Simulation summary

Ba₃SrBiSb (space group Pmmm, #47) (2 + 2 superlattice) was studied in MACE-MPA-0 (machine-learned potential), where its incompressibility equals 22 GPa.
Within PET-MAD-S 1.6 (machine-learned potential), NbWAl₁₀ (space group P312, #149) (1 + 1 superlattice) is found to have an incompressibility of 111 GPa.
SnSi₂ (space group I4₁/amd, #141) was studied in GFN1-xTB (tight binding), where its incompressibility equals 77 GPa.
PdNiSi₂ (space group Pmn2₁, #31) was studied in MACE-MPA-0 (machine-learned potential), where its incompressibility equals 159 GPa.
Cd₂ZnHgS₂Se₂ (space group P3m1, #156) (3 + 3 superlattice) was studied in Stillinger-Weber (force field), where its incompressibility equals 63 GPa.
Cd₂ZnSeSTe (space group Pmn2₁, #31) (2 + 2 superlattice) was studied in Stillinger-Weber (force field), where its incompressibility equals 60 GPa.
Within PET-OMat-S (machine-learned potential), Nb₄CN₂ (space group I-4m2, #119) is found to have an incompressibility of 249 GPa.
Within DFT-PBEsol, KSnSb (space group P6₃mc, #186) is found to have an incompressibility of 23 GPa.
Within PET-MAD-S 1.6 (machine-learned potential), GaAlSbAs (space group Cm, #8) (2 + 2 superlattice) is found to have an incompressibility of 58 GPa.
ZrTiSe4 (space group P-3m1) was studied in DFT (LDA), where its incompressibility equals 40 GPa.
alpha-BeCl2 (space group Ibam) was studied in PBE+D3(BJ), where its incompressibility equals 11 GPa.
Within MACE-MPA-0 (machine-learned potential), W₂CrMoN₄ (space group P-3m1, #164) (1 + 1 superlattice) is found to have an incompressibility of 409 GPa.